Crystal & Symmetry & Method & Calculated band gap energy E$_{g}$ from DD-RSH-CAM [eV] \\
\hline
rhombohedral SnSiO$_{3}$ & No. 148 & DD-RSH-CAM & 2.99 \\